DFT results

At the hybrid DFT (HSE06) level, Al on Ga's site next to Mn on Ga's site in wurtzite GaN (P63mc) (charge 0, spin 2, about Cs symmetry, nucleus: Ga with 4 N at 1.95 Å, 3.18 Å from the atom with the most spin, mean of 2 alike) (remark: the sign means little, as η is near 1) shows a ⁶⁹Ga quadrupole coupling constant of -1.97 MHz and an asymmetry of the EFG tensor of 0.91.